First-principles data

At the DFT (r2SCAN) level, cadmium on the aluminum site (Cd_Al) (site 1 of 4) in Al2GaN3 [P3m1] (substituted fraction x = 1/16) shows a lattice constant a of 3.146 Å, a lattice constant c of 15.31 Å, a mean distance from the doped site to its 4 nearest neighbours of 2.153 Å and a change in volume per atom of 1.902 %.

According to r2SCAN+D3(BJ), Sb substituting for Te (9-fold site) in TaW3S6Te2 [P3m1] (1 in 6) has a lattice constant a of 3.241 Å, a lattice constant c of 26.02 Å, a mean distance from the doped site to its 9 nearest neighbours of 3.163 Å and a change in volume per atom of -0.770 %.